compound; space group; system; theory; remark; result
BaSrAl4S4Se4; C222; -; optB88-vdW; -; hole conductivity effective mass (directional harmonic mean) 0.842 m₀
ZrFeNiPd3; R3m; -; PET-OMat-S (machine-learned potential); -; formation energy from the elements -0.23 eV/atom
ScGe₃; Cmcm; neutral B interstitial (Bᵢ), scandium-rich, 32 atoms/cell; HSE; doubtful: it includes the strain energy of another functional's geometry; defect formation enthalpy ΔHf 1.42 eV
CdHgGeSe₄; I4̄; -; MACE-MPA-0 (machine-learned potential); -; V/N 28.4 A^3/atom
Zr₄ZnPd₁₇Ag₂; I4mm; -; r2SCAN+SOC; -; average DOS within approximately ±0.4 eV of the Fermi level 0.343 states/eV per atom
TiNi₄Cu₃; Fmmm; Ta at the Ti position (Ta_Ti), sublattice concentration 1/4; HSE; -; average DOS within approximately ±0.4 eV of the Fermi level 0.375 states/eV per atom
PuNiGa; P31m; Ta at the Pu position (Ta_Pu), sublattice concentration 1/9; GGA-PBEsol; not the ground state; "unit cell dimension a 6.612 Å; c-axis length 3.926 Å; average distance from the dopant site to its 15 nearest neighbors 3.011 Å; volume change per atom -2.017 %"
Cs2AgCl7; I4/mmm; (010) surface, 7.6 Å film; HISS; -; calculated Eg^dir 2.394 eV
MgPt2Al; P4/mmm; (110) surface, 4.1 Å film; r2SCAN+SOC; -; E_vac − EF 4.47 eV
BaInP; Pnma; (100) slab, 11.4 Å thick layer; HSE; -; average DOS within approximately ±0.2 eV of the Fermi level 0.314 states/eV per atom
Zr₂AuAl₂; C2/m; Pd at the Au position (Pd_Au), dopant: Pd, 16.7%; r²SCAN; -; average DOS within approximately ±0.4 eV of the Fermi level 0.586 states/eV per atom
Ga5Al3As2Sb6; Pm; neutral Ga-on-Sb antisite (site 6 of 6), 32-atom cell, from the pure elements; PET-MAD-S 1.6+D3(BJ) (machine-learned potential); -; defect formation enthalpy ΔHf 1.45 eV
ordered Ba₁.₅Sr₀.₅Au₂Sn; C2; -; PET-MAD-S 1.6 (machine-learned potential); -; "isotropic aggregate VS 1.399 km/s; elastic Debye temperature θD 150.9 K"
BaSrZn₄AlSn₃; I2₁2₁2₁; -; GGA-PBEsol; -; calculated band gap Eg 0.00 eV
TiPt₈; I4/mmm; Au at the Pt position (Au_Pt) (next to 11 Pt and 1 Ti), dopant: Au, 12.5%; r2SCAN+SOC; -; average DOS within approximately ±0.4 eV of the Fermi level 0.788 states/eV per atom
In₃Te; R3̄m; (112̄0) slab, 6.2 Å thick layer; LDA; doubtful; average DOS within approximately ±0.2 eV of the Fermi level 0.261 states/eV per atom
Ti₃S; Cmcm; Cl at the S position (Cl_S), sublattice concentration 1/6; optB86b-vdW; -; average DOS within approximately ±0.4 eV of the Fermi level 0.847 states/eV per atom
MnRu2As; Fm-3m; (110) surface, 4.2 Å film; PBEsol+DMFT; -; "largest persistent d-electron local moment in the paramagnet 3.618 Bohr magnetons; maximum instantaneous local moment of a d shell 3.775 Bohr magnetons"
Cu₃Al₂Te₆; R3; -; PET-OMat-S (machine-learned potential); -; "G_VRH 10.27 GPa; aggregate Young's modulus Y (VRH) 27.84 GPa; C11 44.92 GPa; C12 26.70 GPa; C13 20.83 GPa; C33 63.72 GPa"
Ta₁₀W; C2/m; (001) slab, 6.2 Å thick layer; EAM (force field); -; E_surf 2.51 J m⁻²
ordered Hf₀.₇₅Zr₀.₂₅Se₀.₂₅Te₁.₇₅; -; Bi at the Hf position (Bi_Hf) (site 1 of 3) in a sheet, sublattice concentration 1/12; r²SCAN; -; "unit cell dimension a 4.008 Å; unit cell dimension b 13.88 Å; thickness excluding van der Waals radii 3.659 Å; average distance from the dopant site to its 6 nearest neighbors 3.048 Å; change in the in-plane area per atom 1.034 %"
cadmium orthosilicate (Cd₂SiO₄); Fddd; neutral Si monovacancy (V_Si), 28-atom supercell; r2SCAN+D4; -; "M_tot per cell 4 Bohr magnetons; largest atomic spin magnetic moment 0.906 Bohr magnetons"
Ti₃In; Pm3̄m; -; BLYP; -; average DOS within approximately ±0.4 eV of the Fermi level 1.463 states/eV per atom
ordered In₀.₂₅Ga₀.₂₅Al₀.₅P; R3m; neutral Al monovacancy (V_Al) (site 2 of 2), 32-atom supercell; r²SCAN; doubtful: the moment doesn't fit the electron count, so bands are partly filled on this k-mesh; "M_tot per cell 1.655 Bohr magnetons; largest atomic spin magnetic moment 0.253 Bohr magnetons"
PbSnSSe; R3m; neutral S monovacancy (V_S) (next to 6 Pb), 32-atom supercell; GGA-PBEsol; -; "average outward breathing displacement of the defect's nearest neighbours -0.075 Å; largest host-atom relaxation distance 0.112 Å"
MnCoFe2Pd6Ni6; I4mm; -; r²SCAN; -; net spin moment 1.17 Bohr magnetons per atom
SrSbO₂Cl; P2₁/m; (010) slab, 8.3 Å thick layer; GGA-PBEsol; -; CBM depth below vacuum 2.30 eV
Rh₄CuAl₅; P4/mmm; -; r²SCAN; -; V/N 13.2 A^3/atom
YGeS; P4/nmm; (101) slab, 13.7 Å thick layer; GGA-PBEsol; -; average DOS within approximately ±0.2 eV of the Fermi level 0.183 states/eV per atom
As₂Te₂S; C2/m; -; rev-vdW-DF2; -; formation energy from the elements -0.04 eV/atom
FrRuF₆; R3̄m; neutral Cu interstitial (Cuᵢ), 24-atom supercell; r2SCAN+D3(BJ)-ATM; -; "M_tot per cell 8 Bohr magnetons; largest atomic spin magnetic moment 1.821 Bohr magnetons"
Li2MnTeO6; C2; -; HSE; -; "calculated width of the largest electronic gap close to EF 3.888 eV; calculated energy gap between occupied and unoccupied states 3.888 eV; largest atomic spin magnetic moment 2.735 Bohr magnetons"